Simulation summary

Compound & Symmetry & Method & avg. Bader charge (Gd) [e] & avg. Bader charge (Sb) [e] & avg. Bader charge (O) [e] \\
\hline
orthorhombic Gd3SbO7 & Cmcm, no. 63 & r²SCAN & 2.18 & 3.07 & -1.37 \\